Simulation summary

Formula; Symmetry; Method; Remark; Result
Sr2TiMnO6; #123; LAK; "not the ground state; doubtful"; "density of states within about 0.2 eV of the Fermi level 0.022 states/eV per atom; spin polarisation near the Fermi level -29.31 %"
Pb2LaTaO6; #148; PBE; -; "density 8.656 g/cm³; mean distance to the nearest neighbour 2.175 Å; lattice constant a 6.222 Å; lattice constant c 14.25 Å; mean distance from the Pb site to its 3 nearest neighbours 2.593 Å"